{"formula": "GaAlIn2O6", "sg": "Pm", "xc": "DFT (PBEsol)", "E_form [eV/atom]": -1.95}
{"formula": "MgCd3Zn2S6", "sg": "C2", "xc": "DFT (PBEsol)", "E_form [eV/atom]": -0.80}
{"formula": "Sc3RuC4 (100) surface", "sg": "Immm", "case": "8.2-Å-thick slab", "xc": "DFT (PBEsol)", "near-Fermi-level density of states (DOS, window half-width ≈ 0.2 eV) [states/eV per atom]": 0.588}
{"formula": "CoC2N2S2", "sg": "C2/m", "case": "2D form, 1L", "xc": "rev-vdW-DF2", "maximum local spin moment [Bohr magnetons]": 0.771}